Calculated properties

With WC, we obtain for TaFe (space group Pm-3m) (spins tetrahedral) (remark: doubtful) a total energy with respect to the ferromagnetically initialised state of 65.74 meV per Fe atom. Calculations on MgFeSn (space group P4/nmm) (spins up-up-down-down) with TM (remark: doubtful) yield a total energy with respect to the ferromagnetically initialised state of 105.5 meV per Fe atom.